Calculated properties

Q: What does r²SCAN on r²SCAN+rVV10 geometries give for the reaction Si-CH3 + NH3 → Si-NH2 + CH4 of one molecule with one Si-CH3 bond in hydrogenated amorphous silicon carbide (SiC:H) with 42% H (modelled as Si40C44H60) (at one 1.89 Å bond picked as typical, with the attacked Si bonded to 4 C, and the leaving C to 3 H and 1 Si at angles of 104°, 109° and 122° to the bond) (remark: not checked against measurements; the glass is a bond-switching model)?
A: The insertion energy of the intact molecule from the gas phase to a site beside the bond in the empty glass is -0.13 eV.

Task: estimate the PBE0-D3(BJ)/SMD//B3LYP-D4 result for the reaction H$_{2}$O + Ga(OH)$_{2}$(NHGa(OH)$_{2}$(H$_{2}$O))(H$_{2}$O) → Ga(OH)$_{2}$(NH$_{2}$)(H$_{2}$O) + Ga(OH)$_{3}$(H$_{2}$O) in water (purely implicit solvation in pure water, undissociated molecules at 1 M) (remark: checked against only a few measurements).
Answer: reaction free energy at 25 °C -6.6 kJ mol⁻¹

Q: What does non-spin-polarized r²SCAN+rVV10//rev-vdW-DF2 in VASP give for the reaction Al(N(CH3)2)(CH3O)* → Al(CH3O)* + N(CH3)2* on Al3Ta(110) (remark: the same calculation in rev-vdW-DF2 missed its lab check; these minima needn't be the lowest)?
A: The forward activation energy from the local minimum immediately preceding the transition state is 0.903 eV and the reverse activation barrier from the local minimum immediately after the transition state is 0.609 eV.

Task: estimate the LAK on r²SCAN geometries result for an O atom (bonded to 2 In and 2 Ga; 2.52 Å from the defect) at interstitial H (charge -1; as H on metal; nearest metals In at 1.9 Å, In at 2.0 Å, Ga at 3.2 Å, Ga at 3.3 Å and In at 3.3 Å) in amorphous In-Ga-Zn oxide (In:Ga:Zn = 2:1:1) (remark: such values missed their lab check; a learned potential made the glass; usually not the lowest form at this charge).
Answer: ¹⁷O quadrupolar coupling constant C_Q 4.03 MHz

Task: estimate the transition-state theory on optB88-vdW//r²SCAN+rVV10 result for the reaction O-H* + Ru(tmm)(CO)3 → O-Ru(CO)3(tmm·H)* (Ru(tmm)(CO)3 = tricarbonyl(trimethylenemethane)ruthenium) at a full inhibitor layer of (dimethylamino)trimethylsilane (bound by SiMe3(NMe2) + H* → SiC3H9* + C2H7N; 2.7 per nm²), less one molecule per cell, on amorphous MoO3 with 4.1 OH per nm² (a model of molybdenum's native oxide) (1.46 nm² cell, gas at 10 Pa) (remark: not checked against measurements; a structure isn't fully relaxed; from a constrained structure, not a true saddle; one patch of a glass that a learned potential made; with estimated vibrations).
Answer: Arrhenius activation energy of the reaction from the adsorbed state at 250 °C 0.67 eV, decadic logarithm of the rate coefficient in s⁻¹ for reaction out of the adsorbed state at 250 °C 6.7 and log10(forward TOF / s⁻¹) at 250 °C, without the back reaction 3.1

Q: What does ωB97X-D3(BJ) give for gaseous Mn(CO) (name: carbonylmanganese)?
A: The Mn Hirshfeld charge is 0.01 e, the charge on the carbonyl ligand from Hirshfeld population analysis is -0.01 e, the Mn Hirshfeld spin population is 5.00 and the Hirshfeld spin population of the CO ligand is 0.00.

Q: What does PBEsol on rescaled r²SCAN geometries give for cleavage through a sheet of interstitial H in the (111) plane of Al in Fm-3m (4.84 H per nm² or 1 per 3 primitive cells of the plane, neutral cell, cut between atomic planes 2.30 Å apart) (remark: not checked against measurements)?
A: The relaxed work of separation W$_{sep}$ (both surfaces combined) is 1.571 J/m2.

Q: What does r2SCAN give for substitutional Cu in cubic diamond (carbon) (μ$_{tot}$(q = 0) = 3 μB, μ$_{tot}$(q = -1) = 2 μB) (remark: such values missed their lab check)?
A: The structural relaxation energy of the q = 0 state from the atomic positions of the q = -1 state is 0.18 eV, the Huang-Rhys parameter for charge state 0, from the relaxed geometry of charge state -1 is 3.9, the effective vibrational quantum ħΩ at charge 0 along the generalized coordinate Q between charge states 0 and -1 is 47 meV, the structural relaxation energy of the q = -1 state from the atomic positions of the q = 0 state is 0.15 eV, the Huang-Rhys parameter for charge state -1, from the relaxed geometry of charge state 0 is 3.4 and the effective vibrational quantum ħΩ at charge -1 along the generalized coordinate Q between charge states 0 and -1 is 45 meV.

Q: What does r2SCAN give for substitutional N complexed with substitutional In in silicon (ground-state configuration in each charge state)?
A: The Ω$_{rel}$ at q = 0 is -13.5 Å3, the strain derivative of the formation energy in charge state 0 under tensile biaxial strain in the (001) plane is 103 meV/%, the strain derivative of the defect formation energy for uniaxial stress along [110] (tensile strain positive), charge state 0, minimum over defect orientations is 38 meV/% and the strain derivative of the defect formation energy for uniaxial stress along [110] (tensile strain positive), charge state 0, maximum over defect orientations is 59 meV/%.

Q: What does r²SCAN+rVV10 give for Hf$_{0.5}$Zr$_{0.5}$O$_{2}$ (Pca2₁) doped with Ce at 12.5% of the cation sublattice ((001) layer biaxially strained by 0%, one Hf$_{14}$Zr$_{14}$Ce$_{4}$O$_{64}$ quasirandom cell, no configurational averaging)?
A: The cell volume per cation is 34.50 Å3, the mean polar displacement of the anions from their fluorite sites is 0.266 Å and the (σ$_{xx}$ + σ$_{yy}$)/2 with z along the plane normal, tensile positive is 0.0 GPa.

Task: estimate the transition-state theory on HSE06-D3(BJ)//r²SCAN+rVV10 result for tricarbonyl(trimethylenemethane)ruthenium adsorbed on a full inhibitor layer of butanethiol (bound by BuSH + OH* → C4H9S* + H2O; 5.2 per nm²) on amorphous InGaZnO$_{4}$ with 6.9 OH per 100 Å² of surface (lateral cell area: 1.16 nm²) (remark: not checked against measurements; one patch of a glass that a learned potential made; the slab has a lower form; with estimated vibrations).
Answer: decadic logarithm of the molecular desorption rate constant in s⁻¹ at 150 °C 12.6

Task: estimate the r²SCAN+rVV10 result for the reaction HfCp(OMe)3 → Hf(C5H5)(OMe)2* + OMe* (HfCp(OMe)3 = (cyclopentadienyl)trimethoxohafnium) on amorphous Ta$_{2}$O$_{5}$ with 4.7 OH per 100 Å² of surface (lateral cell area: 1.27 nm²) (remark: not checked against measurements; one patch of a glass that a learned potential made; the slab has a lower form).
Answer: reaction energy before product desorption, relative to the separated reactants, with the surface annealed -2.29 eV